monoclinic Fe$_{2}$Nb$_{9}$Ru in #12 by DFT (r2SCAN) → smallest first-neighbour distance of ruthenium 2.764 angstrom, largest Ru–ligand distance in the first coordination shell 2.785 angstrom